the CCHCH₂O + O → CCHCHO + OH reaction with all species adsorbed on Pt(111) was studied in r2SCAN+rVV10//rev-vdW-DF2 (remark: not checked against measurements), where its reaction energy relative to isolated adsorbed species, without coadsorbate interactions equals -0.54 eV.
Al-terminated NiAl(100) with one Ni atom 1.4 Å below the surface replaced by Sc was studied in BEEF-vdW on rescaled rev-vdW-DF2 geometries (remark: the same calculation in rev-vdW-DF2 missed its lab check on pure metals; metastable, as a structure with a displaced host atom lies lower), where its solute segregation energy (zero at the corresponding site 4.3 Å deep, negative where this site is more stable) equals -0.79 eV.